With r2SCAN meta-GGA, we obtain for Sr2NBr (#160) (at the lattice parameters of Ca2NBr) a mean distance to the nearest neighbour of 2.636 Å and a mean distance from the Sr site to its 3 nearest neighbours of 2.503 Å.
With PET-OMat-S (machine-learned potential), we obtain for RbNaTe (#129) a lowest optical phonon at the zone centre (negative if imaginary) of 50.95 cm⁻¹, a mean lattice thermal conductivity at 300 K of 1.065 W/(m K), a lattice thermal conductivity across the c axis at 300 K of 1.209 W/(m K), a lattice thermal conductivity along the c axis at 300 K of 0.777 W/(m K) and a mean lattice thermal conductivity at 300 K with a single isotope of each element of 1.072 W/(m K).
Calculations on FeCo3Ga4 (#123) with HSE06 hybrid DFT (remark: doubtful: the cell isn't fully relaxed) yield a volume of 12.8 Å³ per atom.
With optB86b-vdW+U, we obtain for anti-Ruddlesden-Popper Sr4Sb2O (#139) a hole mass (harmonic mean over directions) of 0.272 m_e.
With SevenNet-0 (machine-learned potential), we obtain for CaMg3Zn (#107) a formation energy of -0.08 eV per atom.
With r2SCAN meta-GGA, we obtain for Ca4Sn2TeSe5 (#12) a formation energy of -1.58 eV per atom.
With LAK, we obtain for BaPdO3 (#221) a density of states within about 0.2 eV of the Fermi level of 1.017 states/eV per atom and an energy relative to the P63mc structure of 156.8 meV/atom.
Calculations on In2HfO5 (#63) with DFT (PBEsol) yield a formation energy of -2.29 eV per atom.
With DFT (PBEsol), we obtain for AlLa2Y (#123) a volume of 29.0 Å³ per atom.
With r²SCAN+D4, we obtain for La4S2TeSeH4 (C2/m) (remark: doubtful: it includes the strain energy of another functional's geometry) a formation energy of -1.78 eV per atom.
With SevenNet-l3i5+D3(BJ) (machine-learned potential), we obtain for BeZnI4 (#23) a shear modulus (Hill average) of 5.30 GPa, a Young's modulus (Hill average) of 13.38 GPa and a Poisson's ratio (Hill average) of 0.263.
With HSE06+D3(BJ), we obtain for VSn2S3Se3 (#146) a density of states within about 0.2 eV of the Fermi level of 0.217 states/eV per atom.
Calculations on Ba3CaTe4 (#65) ((001) in-plane biaxial strain of +2%) with HSE06 hybrid DFT yield a calculated smallest direct gap of 2.280 eV.
Calculations on BiSc3Se6 (#6) with rVV10 yield a volume of 26.1 Å³ per atom.
With PET-MAD-S 1.6 (machine-learned potential), we obtain for SrAuSi (I-4m2) an elastic constant C44 of 28.90 GPa, a Poisson's ratio (Hill average) of 0.294, a longitudinal speed of sound in a polycrystal of 3.778 km/s, a transverse speed of sound in a polycrystal of 2.039 km/s and an elastic Debye temperature of 233.1 K.
With optB88-vdW, we obtain for Hf4ZrS6Se4 (P3m1) a calculated smallest direct gap of 1.235 eV.